Computed values

BiGa2Ir4Nb4Sb (I-4) by LDA (remark: doubtful: it includes the strain energy of another functional's geometry) -> energy of mixing from Nb2Ir2GaBi and Nb2Ir2GaSb in the I-42d structure 1.470 meV/atom